Simulation summary

When a polar Pca2_1 Hf0.5Zr0.5O2(001) slab between two IrAl(110) electrodes held at the same potential (8 cation planes thick, ordered alloy, CsCl-type IrAl strained to fit the film, abrupt single-domain model, polarization counted from cubic fluorite, polarized from bottom to top, with one O moved from the film's outermost layer into the electrode at the top interface, one per 79 Å², neutral cell) is calculated with r2SCAN+rVV10 (remark: not checked against measurements; an electrode reconstructed; the defect may be spread over several sites), the distance from the vacancy to the nearest Zr atom after relaxation is 1.79 Å, the distance from the vacancy to the nearest O atom after relaxation is 1.82 Å, the distance from the vacancy to the nearest Ir atom after relaxation is 2.10 Å, the distance from the vacancy to the nearest Hf atom after relaxation is 1.85 Å, the distance from the vacancy to the nearest Al atom after relaxation is 2.78 Å and the nearest Ir distance from the moved O, relaxed geometry is 2.13 Å.